Simulation summary

Within DFT (PBEsol), B2 MgPd(110) surface (11.3 Å film) is found to have an electron work function of 3.8 eV.
Within DFT (r2SCAN), CaCdSn2O6 (#146) is found to have a ρ of 6.066 g/cm³, an average nearest-neighbor distance ⟨dNN⟩ of 2.099 angstrom, an a of 5.495 angstrom, a c-axis lattice parameter of 15.26 angstrom, a mean Ca–neighbor distance (6 nearest neighbors) of 2.368 angstrom and a mean Cd–neighbor distance (6 nearest neighbors) of 2.368 angstrom.